DFT results

zinc-blende InP (F-43m), Mo on In's site, charge +1, 2 unpaired electrons, no free-carrier scattering, 1e20 defects/cm³ by r2SCAN + T-matrix and Boltzmann transport (remark: this method missed its lab check on dopants that give free carriers; the defect's scattering is probably a little low; leaves out scattering by the defect's spin or reorientation) => lattice thermal conductivity (T = 300 K, boundary mean free path Λb = 20 nm) 4.11 W/mK, lattice thermal conductivity (T = 300 K, boundary mean free path Λb = 100 nm) 9.74 W/mK, lattice thermal conductivity (T = 300 K, boundary mean free path Λb = 1000 nm) 21.5 W/mK
4H-silicon carbide, Bi dopant on a Si site (Bi_Si), 4H polytype, hexagonal (h) Si site, charge +1, no free-carrier scattering, averaged over directions by HSE06 (partly with r2SCAN force constants) + T-matrix and Boltzmann transport (remark: the same calculation in r2SCAN missed its lab check on dopants that give free carriers; the defect's scattering is probably a little low; from a small supercell, whose images affect the defect strongly) => phononic thermal conductivity at room temperature with 1 × 10¹⁷ defects per cubic centimeter 463 W/mK, lattice thermal conductivity at room temperature for a defect concentration of 1 × 10¹⁸ cm⁻³ 418 W/mK, 300 K lattice thermal conductivity at a defect density of 1E19 cm-3 306 W/mK, lattice thermal conductivity κL (300 K, 1e20 defects/cm³) 139 W/mK
ZnInGaO4 (R3m), Na on Ga's site, ordered model, charge -2, no free-carrier scattering, 1e20 defects/cm³, averaged over directions by HSE06 (partly with r2SCAN force constants) + T-matrix and Boltzmann transport (remark: the same calculation in r2SCAN missed its lab check on dopants that give free carriers; the real, disordered material conducts heat much less well) => κL (300 K, defect mass perturbation only) 24.8 W/mK
alpha-aluminium oxide, W dopant on an Al site (W_Al), charge +3, no free-carrier scattering, 1e20 defects/cm³ by PBEsol (partly with r2SCAN force constants) + T-matrix and Boltzmann transport (remark: the same calculation in r2SCAN missed its lab check on dopants that give free carriers; the defect's scattering is probably a little low) => phonon thermal conductivity normal to the c-axis at room temperature 21.9 W/mK, phonon thermal conductivity parallel to the c-axis at room temperature 22.2 W/mK
C (Fd-3m), interstitial N, neutral, 1 unpaired electron by HSE06 (partly with r2SCAN force constants) + T-matrix and Boltzmann transport (remark: the same calculation in r2SCAN missed its lab check; leaves out scattering by the defect's spin or reorientation; from a small supercell, whose images affect the defect strongly) => phononic thermal conductivity at room temperature with 1 × 10¹⁷ defects per cubic centimeter 2600 W/mK, lattice thermal conductivity at room temperature for a defect concentration of 1 × 10¹⁸ cm⁻³ 2500 W/mK, 300 K lattice thermal conductivity at a defect density of 1E19 cm-3 1930 W/mK, lattice thermal conductivity κL (300 K, 1e20 defects/cm³) 956 W/mK, phonon thermal conductivity at room temperature and a defect density of 1 × 10²¹ cm⁻³ 398 W/mK
w-aluminum nitride, Pt dopant on an Al site (Pt_Al), charge -3, Pt relaxed off the site, no free-carrier scattering, 1e20 defects/cm³, averaged over directions by PBEsol (partly with r2SCAN force constants) + T-matrix and Boltzmann transport (remark: the same calculation in r2SCAN missed its lab check on dopants that give free carriers; the defect's scattering is probably a little low) => κL (300 K, defect IFC perturbation only) 112 W/mK
bixbyite indium sesquioxide (Ia-3), Se dopant on an O site (Se_O), neutral, 1e20 defects/cm³ by PBEsol (partly with r2SCAN force constants) + T-matrix and Boltzmann transport (remark: the same calculation in r2SCAN missed its lab check) => κL (300 K, defect mass perturbation only) 12.4 W/mK, κL (300 K, defect IFC perturbation only) 10.8 W/mK
β-Si3N4 (P63/m), B on Si's site, charge -1, no free-carrier scattering, 1e20 defects/cm³, averaged over directions by r2SCAN + T-matrix and Boltzmann transport (remark: this method missed its lab check on dopants that give free carriers; this method makes the pure crystal's conductivity far too high) => κL (300 K, defect mass perturbation only) 182 W/mK
zinc-blende boron nitride, Fe dopant on a B site (Fe_B), neutral, 5 unpaired electrons, 1e20 defects/cm³ by HSE06 (partly with r2SCAN force constants) + T-matrix and Boltzmann transport (remark: the same calculation in r2SCAN missed its lab check; leaves out scattering by the defect's spin or reorientation) => κL (300 K, defect mass perturbation only) 407 W/mK, κL (300 K, defect IFC perturbation only) 479 W/mK
rock-salt magnesia, Na dopant on a Mg site (Na_Mg), charge -1, no free-carrier scattering, 1e20 defects/cm³ by HSE06 (partly with r2SCAN force constants) + T-matrix and Boltzmann transport (remark: the same calculation in r2SCAN missed its lab check on dopants that give free carriers; the defect's scattering is probably a little low) => lattice thermal conductivity (T = 300 K, boundary mean free path Λb = 20 nm) 18.5 W/mK, lattice thermal conductivity (T = 300 K, boundary mean free path Λb = 100 nm) 30.6 W/mK, lattice thermal conductivity (T = 300 K, boundary mean free path Λb = 1000 nm) 42.0 W/mK
beta-Ga2O3 (C2/m), Zn on Ga's site, tetrahedral Ga site, charge -1, no free-carrier scattering, averaged over directions by PBEsol (partly with r2SCAN force constants) + T-matrix and Boltzmann transport (remark: the same calculation in r2SCAN missed its lab check on dopants that give free carriers; the defect's scattering is probably a little low) => phononic thermal conductivity at room temperature with 1 × 10¹⁷ defects per cubic centimeter 17.0 W/mK, lattice thermal conductivity at room temperature for a defect concentration of 1 × 10¹⁸ cm⁻³ 17.0 W/mK, 300 K lattice thermal conductivity at a defect density of 1E19 cm-3 16.9 W/mK, lattice thermal conductivity κL (300 K, 1e20 defects/cm³) 16.1 W/mK, phonon thermal conductivity at room temperature and a defect density of 1 × 10²¹ cm⁻³ 12.2 W/mK
zinc-blende aluminum arsenide (F-43m), interstitial Ni (Ni_i), neutral, 1e20 defects/cm³ by HSE06 (partly with r2SCAN force constants) + T-matrix and Boltzmann transport (remark: the same calculation in r2SCAN missed its lab check; rough, as an atom is too loosely held to be harmonic) => lattice thermal conductivity (T = 300 K, boundary mean free path Λb = 20 nm) 7.04 W/mK, lattice thermal conductivity (T = 300 K, boundary mean free path Λb = 100 nm) 14.3 W/mK, lattice thermal conductivity (T = 300 K, boundary mean free path Λb = 1000 nm) 24.8 W/mK